First-principles data

According to rev-vdW-DF2, CH₃CH(CH₃)OH* → CH₃CH(CH₃)O* + H* on ethylbenzene-precovered Mo(110) (1.7 molecules/nm²) (1.75 nm² cell, PhEt: ethylbenzene) (remark: this method missed its lab check on clean surfaces' barriers; the search may have missed a lower arrangement of the layer) has a forward barrier Ea,fwd, referenced to the adsorbed reactant of 0.26 eV.
According to rev-vdW-DF2, Si₂H₆* → SiH₃SiH₂* + H* on the Si-terminated tetragonal MoSi₂(112) surface with 4.0 PF₃/nm² preadsorbed (cell cross-section 1.24 nm^2) (remark: this method missed its lab check on clean surfaces' barriers; the surface itself rearranges; the layer rearranges into a lower form than its reference; an adsorbed state may be short-lived; the layer has a lower arrangement that the search missed; counts from the reactant's rearranged layer; the top may be too high, as its layer is in a higher form than the reactant's; the search may have missed a lower arrangement of the layer) has a forward barrier Ea,fwd, referenced to the adsorbed reactant of 0.50 eV.
At the rev-vdW-DF2 level, I loss from adsorbed ScI₃ to give ScI₂* and I* on the Al/Sc termination of Al₃Sc(111) after preadsorption of 8.6 CH₃/nm² (cell cross-section 1.16 nm^2) (remark: this method missed its lab check on clean surfaces' barriers) shows a forward barrier Ea,fwd, referenced to the adsorbed reactant of 1.65 eV and an apparent activation energy relative to the gas-phase reactant of 0.15 eV.
At the rev-vdW-DF2 level, the reaction Ru(C2H5)Cp(CO)2* → Ru(C2H5)Cp(CO)* + CO* on Ru(10-15) precovered with 4.1 C2H5 per nm² (cell cross-section 1.69 nm^2) (remark: this method missed its lab check on clean surfaces' barriers) shows a forward barrier Ea,fwd, referenced to the adsorbed reactant of 0.24 eV.
According to optB88-vdW//rev-vdW-DF2, the reaction Pt(CH3)2(cod)* → Pt(CH2)(CH3)(cod)* + H* on Pt(111) (cod: 1,5-cyclooctadiene) (remark: the same calculation in rev-vdW-DF2 missed its lab check; it probably has a faster way to split) has a forward barrier Ea,fwd, referenced to the adsorbed reactant of 0.88 eV and an apparent activation energy relative to the gas-phase reactant of -1.30 eV.
According to optB88-vdW//rev-vdW-DF2, dissociation of adsorbed Rh(hfac)(CO)₂ into adsorbed Rh(CF₃C(O)CC(CF₃)O)(CO)₂ and adsorbed H on Rh(211) carrying 5.6 preadsorbed O atoms per nm² (1.78 nm² cell, hfac: hexafluoroacetylacetonate) (remark: the same calculation in rev-vdW-DF2 missed its lab check on clean surfaces' barriers) has a forward barrier Ea,fwd, referenced to the adsorbed reactant of 1.52 eV and an apparent activation energy relative to the gas-phase reactant of -0.66 eV.
According to r²SCAN+rVV10//rev-vdW-DF2, CH₃N(CH₃)CH₂CHNCH₂(ads) → CH₃N(CH₃)CH₂CHNCH(ads) + H(ads) on Al-terminated NiAl(100) (remark: the same calculation in rev-vdW-DF2 missed its lab check) has a forward barrier Ea,fwd, referenced to the adsorbed reactant of 0.35 eV.
At the rev-vdW-DF2 level, the reaction HfHCpN* → HfCpN* + H* on Hf/N-terminated HfN(100) (remark: this method missed its lab check) shows a forward barrier Ea,fwd, referenced to the adsorbed reactant of 1.31 eV.